Simulation summary

- lead(II) titanate [No. 12]: r2SCAN+rVV10 nearest-neighbour Ti–O distance 1.78 Å, nearest-neighbour Pb–O distance 2.40 Å
- Pb2V2O5(SeO3)2 [P-1]: r²SCAN nearest-neighbour V–O distance 1.61 Å, nearest-neighbour Se–O distance 1.68 Å, nearest-neighbour Pb–O distance 2.38 Å
- ZnCu4Ti2 [No. 71]: r²SCAN nearest-neighbour Cu–Cu distance 2.48 Å, nearest-neighbour Ti–Ti distance 2.55 Å, nearest-neighbour Zn–Zn distance 2.55 Å
- InAuLi2 [No. 216]: r²SCAN nearest-neighbour Au–In distance 2.81 Å, nearest-neighbour Li–Au distance 2.81 Å, nearest-neighbour Li–Li distance 2.81 Å
- Sn3PdIr2La3 [No. 189]: r²SCAN nearest-neighbour Pd–Sn distance 2.84 Å, nearest-neighbour Ir–Sn distance 2.89 Å, nearest-neighbour La–Ir distance 3.10 Å
- Co2TmGe2 [No. 139]: r²SCAN nearest-neighbour Co–Ge distance 2.32 Å, nearest-neighbour Tm–Ge distance 3.04 Å
- Zr2CrCoIr2Al2 [P-4m2]: r²SCAN nearest-neighbour Co–Al distance 2.68 Å, nearest-neighbour Ir–Al distance 2.68 Å, nearest-neighbour Zr–Co distance 2.70 Å, nearest-neighbour Zr–Ir distance 2.70 Å, nearest-neighbour Zr–Cr distance 2.75 Å
- PbKPSe4 [No. 11]: r2SCAN+rVV10 nearest-neighbour P–Se distance 2.20 Å, nearest-neighbour Pb–Se distance 3.04 Å, nearest-neighbour K–Se distance 3.36 Å
- Rb2FrAs [No. 63]: r2SCAN+rVV10 nearest-neighbour Rb–As distance 3.51 Å, nearest-neighbour Fr–As distance 3.82 Å
- C10H8CoN2S2 [No. 15]: r2SCAN+rVV10 nearest-neighbour H–C distance 1.08 Å, nearest-neighbour N–C distance 1.35 Å, nearest-neighbour C–C distance 1.37 Å, nearest-neighbour C–S distance 1.73 Å, nearest-neighbour N–Co distance 2.00 Å
- CsHgInBr4 [C2/m]: r2SCAN+rVV10 nearest-neighbour In–Br distance 2.51 Å, nearest-neighbour Hg–Hg distance 3.46 Å, nearest-neighbour Cs–Br distance 3.69 Å
- MnCoKS3 [No. 11]: r²SCAN nearest-neighbour Co–S distance 2.24 Å, nearest-neighbour Mn–S distance 2.38 Å, nearest-neighbour K–S distance 3.13 Å
- EuK2IO6 [No. 225]: r²SCAN nearest-neighbour I–O distance 1.88 Å, nearest-neighbour Eu–O distance 2.28 Å, nearest-neighbour K–O distance 2.95 Å
- Fr2MnTiS4 [Fddd]: r2SCAN+rVV10 nearest-neighbour Ti–S distance 2.27 Å, nearest-neighbour Mn–S distance 2.37 Å, nearest-neighbour Fr–S distance 3.67 Å
- RuCoLa2 [No. 11]: r²SCAN nearest-neighbour Co–Ru distance 2.41 Å, nearest-neighbour La–Co distance 3.01 Å
- Ba2Rh3IrO12 [R3m]: r²SCAN nearest-neighbour Ir–O distance 1.89 Å, nearest-neighbour Rh–O distance 1.92 Å, nearest-neighbour Ba–O distance 2.66 Å
- FeCu2SbO6 [No. 1]: r2SCAN+U nearest-neighbour Cu–O distance 1.93 Å, nearest-neighbour Fe–O distance 1.95 Å, nearest-neighbour Sb–O distance 1.95 Å
- Sn2Mg6La [No. 123]: r²SCAN nearest-neighbour Sn–Sn distance 2.86 Å, nearest-neighbour Mg–Sn distance 2.89 Å, nearest-neighbour Mg–Mg distance 3.18 Å, nearest-neighbour La–Sn distance 3.51 Å
- Co2Zr3Si4 [No. 12]: r²SCAN nearest-neighbour Co–Si distance 2.25 Å, nearest-neighbour Zr–Si distance 2.73 Å
- Y2SiP4O15 [No. 18]: r²SCAN nearest-neighbour P–O distance 1.49 Å, nearest-neighbour Si–O distance 1.62 Å, nearest-neighbour Y–O distance 2.21 Å
- Ni7Mg2 [No. 12]: r²SCAN nearest-neighbour Ni–Ni distance 2.31 Å, nearest-neighbour Mg–Ni distance 2.70 Å
- Co2Zr3Sc2 [No. 12]: r²SCAN nearest-neighbour Zr–Co distance 2.60 Å, nearest-neighbour Sc–Co distance 2.69 Å
- PtCu2Zn5 [I4/mmm]: r²SCAN nearest-neighbour Cu–Zn distance 2.55 Å, nearest-neighbour Pt–Zn distance 2.68 Å, nearest-neighbour Zn–Zn distance 2.68 Å
- In4AuPd5 [No. 123]: r²SCAN nearest-neighbour Pd–In distance 2.75 Å, nearest-neighbour Pd–Au distance 2.82 Å